First-principles data

When CrAg3F7 [Cm] is calculated with hybrid DFT (HSE06), the largest single-site spin moment (m_max) is 1.847 Bohr magnetons.
We ran HSEsol on VMgBr6 [R-3] (+3% biaxial strain in the (0001) plane, other dimensions held) (remark: doubtful: the run may have ended in a false, metastable or unconverged electronic or spin state) and found that its largest single-site spin moment (m_max) is 1.659 Bohr magnetons.